Calculated properties

compound; space group; system; theory; remark; result
intermetallic Ta2Mo3 (0001) surface; R-3m, No. 166; 13.9 Å thick film; r2SCAN; -; density of states N(E) averaged over approximately EF ± 0.2 eV 0.730 states/eV per atom
ScNi2Sb; P63/mmc; (10-10) surface, 10.9 Å film; LDA; -; density of states N(E) averaged over approximately EF ± 0.2 eV 0.692 states/eV per atom
Ag4TeO5; I4/m; -; PBEsol; -; density of states N(E) averaged over approximately EF ± 0.2 eV 0.256 states/eV per atom
intermetallic Hf2Ni4ZnAl (10-10) surface; P-3m1, No. 164; 10.5 Å thick film; SG4; -; density of states N(E) averaged over approximately EF ± 0.2 eV 0.585 states/eV per atom
hafnium cobalt silicide (HfCoSi2); Cmcm, No. 63; (001) face, 3.9 Å thick film; PBEsol; doubtful; density of states N(E) averaged over approximately EF ± 0.2 eV 0.801 states/eV per atom
ordered Ta0.375Nb0.625; P4/mmm, No. 123; -; PBEsol; -; "density of states N(E) averaged over approximately EF ± 0.2 eV 1.411 states/eV per atom; G_VRH 47.75 GPa; VRH-averaged elastic modulus E 132.3 GPa; elastic stiffness coefficient c11 274.4 GPa; elastic stiffness coefficient c12 150.3 GPa; elastic stiffness coefficient c13 149.6 GPa"
intermetallic TiMo3 (010) surface; Immm, No. 71; 6.6 Å thick film; BEEF-vdW; -; density of states N(E) averaged over approximately EF ± 0.2 eV 1.327 states/eV per atom
CaRuAsF; P4/nmm, No. 129; -; PBEsol; -; density of states N(E) averaged over approximately EF ± 0.2 eV 0.242 states/eV per atom
C14 Mg2Lu (10-10) surface; -; 15.4 Å thick film; PBEsol; -; density of states N(E) averaged over approximately EF ± 0.2 eV 0.979 states/eV per atom
intermetallic Sc3Ru2Ir (10-10) surface; P-3m1, No. 164; 11.7 Å thick film; HSE06; -; density of states N(E) averaged over approximately EF ± 0.2 eV 0.399 states/eV per atom
intermetallic PdAl2; -; (110) thin film, around 15 angstroms thick, outermost aluminum swapped out for cadmium; rMGGAC; doubtful; density of states N(E) averaged over approximately EF ± 0.2 eV 0.391 states/eV per atom
intermetallic LaPtGa2; -; (001) thin film, roughly 9 angstroms thick, using the ordered phase's crystallographic axes, outermost gallium atoms replaced by aluminum; optB88-vdW; -; density of states N(E) averaged over approximately EF ± 0.2 eV 0.939 states/eV per atom
intermetallic Ca2LaAu2; -; (101) thin film, roughly 8 angstroms thick, using the ordered phase's crystallographic axes, outermost calcium atoms replaced by strontium; r2SCAN; -; density of states N(E) averaged over approximately EF ± 0.2 eV 0.816 states/eV per atom
scandium iron carbide (Sc3FeC4); Immm, No. 71; (100) face, 5.0 Å thick film; HISS; -; "density of states N(E) averaged over approximately EF ± 0.2 eV 0.182 states/eV per atom; electron spin polarization in an energy window around EF 68.55 %; largest atomic spin magnetic moment 3.163 Bohr magnetons"
palladium nickel antimonide (PdNiSb); F-43m, No. 216; (110) face, 4.1 Å thick film; PBEsol; -; density of states N(E) averaged over approximately EF ± 0.2 eV 0.802 states/eV per atom
barium palladium zinc antimonide (BaPdZnSb2); P4/nmm, No. 129; (110) face, 9.5 Å thick film; r2SCAN; -; density of states N(E) averaged over approximately EF ± 0.2 eV 0.384 states/eV per atom
Pd2AsTe (010) surface; P21/c, No. 14; 12.9 Å thick film; r2SCAN; -; density of states N(E) averaged over approximately EF ± 0.2 eV 0.468 states/eV per atom
intermetallic Mg3Y2Au4 (10-10) surface; P-3m1, No. 164; 16.4 Å thick film; r2SCAN+D3(BJ); doubtful: the cells may differ in a second way, such as a distortion that only some of them made, so their differences needn't come from the stated change; density of states N(E) averaged over approximately EF ± 0.2 eV 0.479 states/eV per atom
intermetallic Fe2Ir (001) surface; C2/m, No. 12; 5.8 Å thick film; PBEsol; -; "density of states N(E) averaged over approximately EF ± 0.2 eV 1.450 states/eV per atom; electron spin polarization in an energy window around EF 6.76 %; largest atomic spin magnetic moment 2.396 Bohr magnetons"
CoAg3Cu2; C2/m; (110) surface, 10.3 Å film; HSE06; -; "density of states N(E) averaged over approximately EF ± 0.2 eV 0.232 states/eV per atom; electron spin polarization in an energy window around EF -3.74 %; largest atomic spin magnetic moment 2.022 Bohr magnetons"
intermetallic VW (001) surface; Imma, No. 74; 17.4 Å thick film; r2SCAN; -; density of states N(E) averaged over approximately EF ± 0.2 eV 0.867 states/eV per atom
LaGa2Al4; Cmmm; (100) surface, 8.5 Å film; LDA; -; density of states N(E) averaged over approximately EF ± 0.2 eV 0.499 states/eV per atom
rubidium mercury oxide (Rb4Hg2O); C2/m, No. 12; (110) face, 12.3 Å thick film; HSE06; -; density of states N(E) averaged over approximately EF ± 0.2 eV 0.377 states/eV per atom
platinum palladium silicide (PtPdSi2); P21/m, No. 11; -; r2SCAN; -; density of states N(E) averaged over approximately EF ± 0.2 eV 0.229 states/eV per atom